We ran PBEsol on Al6NP5 in P31m, trigonal (+2.4% biaxial strain in the (0001) plane) and found that its calculated smallest direct gap is 1.406 eV.

We ran r²SCAN on Mo2S3Se5W2 in P3m1, trigonal (at 6 GPa) and found that its calculated smallest direct gap is 1.495 eV.

We ran TPSS on AlAsIn4P4 in Cm, monoclinic (on the lattice of In4AlP4Sb) and found that its calculated smallest direct gap is 0.469 eV.

When CO6Pb2 in C2, monoclinic is calculated with GW (G0W0@PBE), the calculated smallest direct gap is 0.831 eV.

When orthorhombic calcium bromide is calculated with PBE+D3(BJ), the calculated smallest direct gap is 4.542 eV.

When Cd3MgTe6Zn2 in P3m1, trigonal is calculated with PBE0@PBE, the calculated smallest direct gap is 2.439 eV.

When ordered In0.5Ga0.5O in R3m, rhombohedral is calculated with PBE+D2, the calculated smallest direct gap is 0.270 eV.

When CdS2Sn in Cm, monoclinic (on the lattice of SnZnS2) is calculated with HSE06@PBE, the calculated smallest direct gap is 1.627 eV.

When AlInLi2Te4 in I-4, tetragonal is calculated with PBEsol, the calculated smallest direct gap is 1.879 eV.

When Ba2O6SbTa in Fm-3m, cubic is calculated with LDA, the calculated smallest direct gap is 1.625 eV.

We ran LDA on ordered MoS0.5Te1.5 in P3m1, trigonal (+1% biaxial strain in the (0001) plane) (remark: doubtful: the gap is so narrow that the bands may be crossed or inverted) and found that its calculated smallest direct gap is 0.452 eV.

When ordered Cd0.8Zn0.2Te in Cm, monoclinic is calculated with HSE06@PBE, the calculated smallest direct gap is 1.581 eV. When Cd0.8Zn0.2Te (alloy, F-43m) is measured, the optical gap is 1.57 eV (300 K, transmission cut-on energy, optical transmission).

When CdZnW2O8 in P2 (at 10 GPa) is calculated with HSE06@PBE, the calculated smallest direct gap is 4.773 eV.

We ran GFN1-xTB (tight binding) on 2H-SiC in P63mc (-1% biaxial strain in the (11-20) plane) and found that its calculated smallest direct gap is 4.264 eV. Experimentally, unstrained SiC (3C, F-43m) has a smallest direct gap of 6.0 eV (298 K).

We ran HSE06@PBE on antifluorite lithium selenide and found that its calculated smallest direct gap is 4.416 eV.

When MgPb4S3Se2 in Cm, monoclinic is calculated with PBE0@PBE, the calculated smallest direct gap is 2.121 eV.

When ordered Hf0.75Ti0.25O2 in P-4m2, tetragonal is calculated with HSE06, the calculated smallest direct gap is 3.835 eV.

We ran HSE06@PBE on cubic CsPbBr3 in Pm-3m and found that its calculated smallest direct gap is 2.386 eV.

We ran PBEsol on pyrite-type germanium dioxide (at 3 GPa) and found that its calculated smallest direct gap is 1.288 eV. As measured, GeO2 (rutile, P42/mnm) at ambient pressure has a band gap of 4.68 eV.

When a sheet of TlGaS2 (+1% biaxial strain in its plane) is calculated with PBEsol, the calculated smallest direct gap is 1.138 eV.

We ran PBE on ordered GaP0.5As0.5 in P-4m2, tetragonal (+1% biaxial strain in the (100) plane) and found that its calculated smallest direct gap is 0.561 eV. Measurements on GaP0.5As0.5 (alloy, F-43m) find a smallest direct gap of 2.04 eV (polycrystal, 1e+17 carriers per cm³, 300 K, electroreflectance).

We ran r2SCAN+D3(BJ) on HfS3Se3Zr2 in P3m1, trigonal (-4.5% uniaxial strain along [11-20]) and found that its calculated smallest direct gap is 1.068 eV.

We ran HSE06 on ordered SnS0.5Se1.5 in Pm, monoclinic (+1.6% uniaxial strain along [001]) (remark: doubtful: the k-points may have missed a band edge, or a crossing of bands) and found that its calculated smallest direct gap is 1.503 eV.

When gallium phosphide (GaP) in Pa-3, cubic is calculated with RPBE, the calculated smallest direct gap is 0.186 eV. Experiment gives GaP (zincblende, F-43m) a smallest direct gap of 2.78 eV (300 K).